DFT results

With DD-PBE0 on HSE06 geometries, we obtain for Al on La's site next to interstitial H in hexagonal La2O3 [P-3m1] (charge 0, spin 1/2, about C1 symmetry, nucleus: La with 7 O at 2.33 to 2.76 Å, 6.75 Å from the atom with the most spin) (remark: this charge is never the stable one; the cell is far too small for this state; the isotropic part lacks core polarization) an isotropic HFCC for lanthanum-139 of 21.4 MHz and a ¹³⁹La dipolar hyperfine term A_dip (A∥ = A_iso + 2A_dip) of -0.37 MHz.

Calculations on a complex of hydrogen at an interstitial site and a lanthanum-for-zirconium substitution in ordered Hf0.5Zr0.5O2 [Pc, No. 7] (polar orthorhombic phase, Hf and Zr in alternate (001) planes, charge +1, spin 1/2, about C1 symmetry, nucleus: La with 8 O at 2.30 to 2.91 Å and 1 H at 2.92 Å, part of the defect, 2.31 Å from the atom with the most spin) with HSE (remark: a lower, rearranged state exists; the isotropic part lacks core polarization) yield an isotropic HFCC for lanthanum-139 of 128 MHz and a ¹³⁹La dipolar hyperfine term A_dip (A∥ = A_iso + 2A_dip) of 49.1 MHz.

Calculations on a complex of a silicon-for-hafnium substitution and a lanthanum-for-hafnium substitution in ferroelectric orthorhombic HfO2 (charge 0, spin 1/2, about C1 symmetry, nucleus: La with 8 O at 2.32 to 2.90 Å, part of the defect, 4.54 Å from the atom with the most spin) with HSE (remark: a lower, rearranged state exists; the electron may be partly the host's own; the isotropic part lacks core polarization) yield an isotropic HFCC for lanthanum-139 of 29.2 MHz and a ¹³⁹La dipolar hyperfine term A_dip (A∥ = A_iso + 2A_dip) of 9.18 MHz.